Calculated properties

## amorphous indium-gallium oxide (1:5 In:Ga), Ga atom (neighbours O at 1.86, 1.89, 1.91, 2.03 and 2.08 Å; nearest metal Ga at 3.03 Å; 2.99 Å from the defect) at an O vacancy (charge +2; the missing O was bonded to 3 Ga; nearest metals Ga at 1.9 Å, Ga at 2.2 Å, Ga at 2.8 Å, Ga at 3.0 Å and Ga at 3.3 Å)
LAK ΔSCF on r2SCAN geometries results
remark: not checked against measurements; a learned potential made the glass; includes a lasting rearrangement of the glass; without the cell's charged background, about 0.2 eV higher per unit of positive charge
ΔE_B(Ga 2p) with respect to the pristine-film Ga average: -0.78 eV

## MgO in Fm-3m, Ga on Mg's site next to a vacancy of O, charge -1, atom: Ga with 5 O at 2.31 to 2.49 Å and 8 Mg at 2.86 to 2.98 Å, part of the defect
HSE06 ΔSCF on r2SCAN geometries results
remark: such values missed their lab check, which had only other elements
ΔE_B(Ga 2p) relative to Ga_Mg (q = +1): -3.18 eV

## wurtzite GaN, Rh at an interstitial site, charge +3, atom: Ga with 4 N at 1.81 to 2.07 Å and 1 Rh at 2.32 Å, 2.3 Å from the defect
HSE06 ΔSCF on r2SCAN geometries results
remark: such values missed their lab check, which had only other elements
ΔBE(Ga 2p) vs. defect-free bulk: 2.02 eV

## amorphous indium gallium zinc oxide with an atomic ratio of In:Ga:Zn = 1:1:2, Ga atom (neighbours O at 1.90, 2.00, 2.03, 2.09 and 2.17 Å; H at 1.72 Å; nearest metal In at 2.93 Å; 1.72 Å from the defect) at interstitial H (charge -1; as H on metal; nearest metals Ga at 1.7 Å, Zn at 2.2 Å, In at 2.2 Å, Zn at 2.8 Å and In at 3.1 Å)
HSE06 ΔSCF on r2SCAN geometries results
remark: not checked against measurements; a learned potential made the glass; usually not the lowest form at this charge; without the cell's charged background, about 0.2 eV higher per unit of positive charge
ΔE_B(Ga 2p) with respect to the pristine-film Ga average: -0.12 eV

## amorphous gallium-zinc oxide (5:1 Ga:Zn), Ga atom (neighbours O at 1.78, 1.79 and 1.83 Å; H at 1.70 Å; nearest metal Ga at 2.90 Å; 1.7 Å from the defect) at an O vacancy holding one H (charge +1; as H on metal; the missing O was bonded to 2 Ga and 1 Zn; nearest metals Ga at 2.0 Å, Ga at 2.0 Å, Zn at 2.6 Å, Ga at 3.1 Å and Ga at 3.3 Å)
HSE06 ΔSCF on r2SCAN geometries results
remark: not checked against measurements; a learned potential made the glass; without the cell's charged background, about 0.2 eV higher per unit of positive charge
ΔE_B(Ga 2p) with respect to the pristine-film Ga average: 0.24 eV

## amorphous gallium-zinc oxide (1:1 Ga:Zn), Ga atom (neighbours O at 1.82, 1.83 and 1.88 Å; H at 1.63 Å; nearest metal Ga at 3.03 Å; 1.63 Å from the defect) at an O vacancy holding one H (charge -1; as H on metal; the missing O was bonded to 1 Ga and 2 Zn; nearest metals Ga at 1.7 Å, Zn at 2.0 Å, Zn at 2.3 Å, Zn at 2.8 Å and Ga at 3.6 Å)
r2SCAN ΔSCF results
remark: not checked against measurements; a learned potential made the glass; it may ionize in a larger cell; metals trap two of the electrons; without the cell's charged background, about 0.2 eV higher per unit of positive charge
ΔE_B(Ga 2p) with respect to the pristine-film Ga average: 0.24 eV

## amorphous indium gallium zinc oxide with an atomic ratio of In:Ga:Zn = 2:3:1, Ga atom (with a share of the trapped electrons; neighbours O at 1.87, 1.89 and 1.91 Å; nearest metal In at 2.62 Å; 1.72 Å from the defect) at an O vacancy holding one H (charge -1; as H on metal; the missing O was bonded to 1 In and 2 Ga; nearest metals Ga at 1.7 Å, In at 1.8 Å, Ga at 2.1 Å, Ga at 3.0 Å and Ga at 3.5 Å)
r2SCAN ΔSCF results
remark: not checked against measurements; a learned potential made the glass; the structure isn't a minimum in HSE06; metals trap two of the electrons, and in HSE06 such forms are almost never as stable as charge +1; includes a lasting rearrangement of the glass; without the cell's charged background, about 0.2 eV higher per unit of positive charge
ΔE_B(Ga 2p) with respect to the pristine-film Ga average: -0.45 eV

## amorphous indium-gallium oxide (2:1 In:Ga), Ga atom (with a share of the trapped electrons; neighbours O at 1.88, 1.91 and 1.92 Å; nearest metal In at 2.65 Å; 3.42 Å from the defect) at interstitial H (charge -1; as a hydroxyl; nearest metals In at 2.4 Å, Ga at 2.4 Å, In at 2.6 Å, In at 2.6 Å and In at 3.1 Å)
LAK ΔSCF on r2SCAN geometries results
remark: not checked against measurements; a learned potential made the glass; metals trap two of the electrons, and in HSE06 such forms are almost never as stable as charge +1; includes a lasting rearrangement of the glass; without the cell's charged background, about 0.2 eV higher per unit of positive charge
ΔE_B(Ga 2p) with respect to the pristine-film Ga average: -0.59 eV

## amorphous indium gallium zinc oxide with an atomic ratio of In:Ga:Zn = 1:3:2, Ga atom (with a share of the trapped electrons; neighbours O at 1.84, 1.90 and 2.18 Å; H at 1.84 Å; nearest metal Ga at 2.38 Å; 1.49 Å from the defect) at an O vacancy holding one H (charge -1; as H on metal; the missing O was bonded to 2 Ga and 1 Zn; nearest metals Ga at 1.5 Å, Ga at 1.7 Å, Zn at 2.3 Å, Ga at 3.2 Å and Ga at 3.3 Å)
r2SCAN ΔSCF results
remark: not checked against measurements; a learned potential made the glass; metals trap two of the electrons, and in HSE06 such forms are almost never as stable as charge +1; without the cell's charged background, about 0.2 eV higher per unit of positive charge
ΔE_B(Ga 2p) with respect to the pristine-film Ga average: -0.56 eV